{"formula": "amorphous phase of In-Ga-Zn-O with 3:2:1 cation stoichiometry", "case": "O atom (bonded to 2 In, 1 Ga and 1 Zn at 1.94 to 2.18 Å), quenched, defect-free, sample ID 1", "xc": "r2SCAN with semicore states", "remark": "such values missed their lab check; a learned potential made the glass", "electric quadrupole coupling constant C_Q of the O-17 nucleus [MHz]": -2.55}
{"formula": "thermal ALD of NiSi on Ni/Si-terminated NiSi(111) from Ni(acac)2, then SiHCl3, then H2", "case": "doses: 10 Pa for 2 s then 100 Pa for 10 s then 100 Pa for 10 s, with 5 s purges, acac: acetylacetonate", "xc": "a mean-field microkinetic model on rev-vdW-DF2 (worse than guessing on published processes)", "remark": "this model missed its lab check; growth from the precursor alone may be false; the model has no sink for the precursor's carbon, so any that stays limits growth; some by-products' volatility is assumed; saturation is unsure, as dense layers rebuild the surface; no growth of NiSi, with solid C favoured; that may be false, as this functional puts deposition too far uphill", "net number of Ni atoms deposited per unit area per cycle at 400 °C [atoms/nm²]": 0.11, "net number of Si atoms deposited per unit area per cycle at 400 °C [atoms/nm²]": 0.079}
{"formula": "single iodine solute atom on a substitutional site 3.7 Å below the (100) surface of rhodium", "xc": "rev-vdW-DF2", "z(I) − z(top atoms of clean surface) [Å]": -3.67, "I displacement from the ideal lattice site [Å]": 0.07, "distance from the iodine atom to its nearest rhodium neighbor [Å]": 2.75, "q_Bader(I) [e]": 0.32, "maximum displacement of the host atoms [Å]": 0.13}
{"formula": "single gas-phase pair of neutral C and Re atoms", "case": "rhenium projectile, carbon target at rest, energies in the laboratory system, classical scattering by the repulsive branch of the lowest state identified", "xc": "scalar-relativistic r2SCAN", "remark": "not checked against measurements", "elastic stopping cross section at 1650 eV [eV Å²]": 484, "elastic stopping cross section at 4951 eV [eV Å²]": 892, "elastic stopping cross section at 16503 eV [eV Å²]": 1490, "elastic stopping cross section at 49509 eV [eV Å²]": 2100}
{"formula": "InGaZnO4 in a low-density amorphous state at 4.75 g/cm³", "case": "Zn atom (bonded to 4 O and 1 H; to 5 O without the defect; 2.03 Å from the defect) at an O vacancy holding one H (charge +1; as H on metal; the missing O was bonded to 2 In, 1 Ga and 1 Zn; nearest metals Zn at 2.1 Å, Ga at 2.2 Å, In at 2.6 Å, In at 2.7 Å and Ga at 3.3 Å)", "xc": "r²SCAN", "remark": "not checked against measurements; a learned potential made the glass; without the cell's charged background, about 0.2 eV higher per unit of positive charge; with the core hole its sign may differ", "Zn 1s BE shift (initial state only) vs. mean Zn BE of the defect-free film [eV]": 0.38, "initial-state Zn 1s core-level binding energy shift relative to the same atom in the defect-free structure [eV]": 0.66}
{"formula": "elementary step CH2CH* + * → C2H2* + H* on tetragonal WSi2(112) with Si termination", "xc": "RPBE//rev-vdW-DF2", "ETS − EIS, with the adsorbed reactant as initial state [eV]": 1.51}
{"formula": "CHNH(ad) → CNH(ad) + H(ad) on β-Mo2N(001) (Mo/N-terminated)", "xc": "RPBE//rev-vdW-DF2", "ETS − EIS, with the adsorbed reactant as initial state [eV]": 0.62}
{"formula": "intermetallic Y3Pt2Ga9", "sg": "Immm", "case": "crystal structure from r²SCAN, cell edges a, b, c in order of increasing length", "xc": "r2SCAN+SOC + Boltzmann transport with a constant relaxation time", "remark": "the same calculation in r2SCAN missed its lab check on Hall coefficients for a constant mean free path; a component's sign depends on the scattering that is assumed; so anisotropic that a polycrystal's value can lie far from the mean", "ordinary Hall coefficient for B ∥ a and ωcτ ≪ 1 at 295 K (RH < 0 for electrons) [×10⁻¹⁰ m³/C]": 1.38, "low-field ordinary Hall constant at 295 K for a field applied along the b direction (positive if hole-like) [×10⁻¹⁰ m³/C]": 2.12, "weak-field ordinary Hall constant at 295 K for a c-axis field (positive if hole-like) [×10⁻¹⁰ m³/C]": 1.30, "ordinary Hall effect (OHE) coefficient averaged over orientations at 295 K (weak field, negative for electrons) [×10⁻¹⁰ m³/C]": 1.60}